{"formula": "α-cristobalite SiO2(101) slab bearing 4.9 single silanols (≡Si-OH) per square nanometer of surface", "case": "band of the bend of CH bonded to two C (the 5th highest in wavenumber of 8 such; one mode per cell) at the reacting site after the step O-H* + SiPh(OMe)3 → O-SiPh(OMe)2* + MeOH, computational cell 1.6 nm² in area", "xc": "PBEsol", "remark": "not checked against measurements; another conformer than in r2SCAN+rVV10; the product may have lower forms; rough, from few k-points", "in-plane infrared intensity Ix + Iy per cell [km/mol]": 0.1}